DFT results

With optB88-vdW, we obtain for cubic Sc<sub>2</sub>Pt<sub>6</sub>B (Fm-3m) a formation enthalpy of -0.96 eV atom⁻¹.

With GAM, we obtain for monoclinic Ca<sub>3</sub>Ga<sub>4</sub>Si<sub>2</sub> (C2/m) (remark: doubtful: it includes the strain energy of another functional's geometry) a formation enthalpy of -0.14 eV atom⁻¹.

With r2SCAN+rVV10, we obtain for rhombohedral YAuSTe (R-3m) a formation enthalpy of -1.28 eV atom⁻¹.

Calculations on tetragonal Ti<sub>2</sub>Fe<sub>2</sub>Rh<sub>2</sub>InAl (P-4m2) with r2SCAN yield a formation enthalpy of -0.53 eV atom⁻¹.

Calculations on YGaN2 (C2/m) with PBEsol yield a formation enthalpy of -0.94 eV atom⁻¹.

Calculations on rhombohedral Al<sub>4</sub>Si<sub>3</sub>GeO<sub>14</sub> (R-3m) with r2SCAN yield a formation enthalpy of -2.75 eV atom⁻¹.

Calculations on ZnY2GeN4 (I-42m) with SevenNet-0 (machine-learned potential) yield a formation enthalpy of -0.77 eV atom⁻¹.

With rev-vdW-DF2, we obtain for Ta2WVS8 (Imm2, #44) a formation enthalpy of -1.08 eV atom⁻¹.

With HSE06, we obtain for triclinic Zr<sub>4</sub>ZnCdO (P-1) a formation enthalpy of -0.89 eV atom⁻¹.

Calculations on Sc2SnTe (I-42d) with r2SCAN yield a formation enthalpy of -0.53 eV atom⁻¹.

Calculations on rhombohedral Hg<sub>4</sub>ZnSe<sub>5</sub> (R-3m) with LDA (remark: doubtful: it includes the strain energy of another functional's geometry) yield a formation enthalpy of -0.21 eV atom⁻¹.

Calculations on hexagonal Hf<sub>3</sub>PdCoPtAl<sub>3</sub> (P-6) with LDA (remark: doubtful: it includes the strain energy of another functional's geometry) yield a formation enthalpy of -0.81 eV atom⁻¹.

With MS2, we obtain for orthorhombic MgLaYO<sub>4</sub> (Aem2) (remark: doubtful: it includes the strain energy of another functional's geometry) a formation enthalpy of -3.37 eV atom⁻¹.

Calculations on monoclinic Sn<sub>2</sub>Ta<sub>2</sub>Se<sub>7</sub>Te (Pm) with PET-OMAD-S (machine-learned potential) (remark: doubtful: it includes the strain energy of another functional's geometry) yield a formation enthalpy of -0.47 eV atom⁻¹.

With LDA, we obtain for tetragonal CaVIrGe<sub>2</sub> (I-4m2) a formation enthalpy of -0.54 eV atom⁻¹.

Calculations on monoclinic NbMn<sub>2</sub>O<sub>6</sub> (C2/m) with rVV10 yield a formation enthalpy of -2.04 eV atom⁻¹.

With RPA@PBEsol, we obtain for tetragonal Pt<sub>2</sub>B (P4/mmm) (remark: doubtful: it includes the strain energy of another functional's geometry) a formation enthalpy of -0.07 eV atom⁻¹.

With MACE-MPA-0 (machine-learned potential), we obtain for rhombohedral Mg<sub>2</sub>Zn<sub>3</sub>S<sub>3</sub>Te<sub>2</sub> (R3m) a formation enthalpy of -0.88 eV atom⁻¹.

With r2SCAN+D3(BJ), we obtain for triclinic C<sub>6</sub>H<sub>11</sub>NS<sub>5</sub> (P1) a formation enthalpy of -0.08 eV atom⁻¹.

With SOGGA, we obtain for Ti4Mo3 (Cm) (remark: doubtful: it includes the strain energy of another functional's geometry) a formation enthalpy of -0.08 eV atom⁻¹.

Calculations on monoclinic TaHf<sub>2</sub>SSe<sub>5</sub> (Cm) with optB88-vdW (remark: doubtful: it includes the strain energy of another functional's geometry) yield a formation enthalpy of -1.27 eV atom⁻¹.

Calculations on orthorhombic SrGaBO<sub>4</sub> (Pnma) with PBEsol yield a formation enthalpy of -2.55 eV atom⁻¹.

Calculations on orthorhombic KBa<sub>2</sub>BiO<sub>5</sub> (Immm) with HSE06 yield a formation enthalpy of -1.85 eV atom⁻¹.

Calculations on Cr3Al4 (I4/mmm) with LDA (remark: doubtful: it includes the strain energy of another functional's geometry) yield a formation enthalpy of -0.08 eV atom⁻¹.